hexagonal AgCo (P6₃/mmc, #194), ferromagnetically ordered by DFT (PBE) → formation energy from the elements 0.44 eV/atom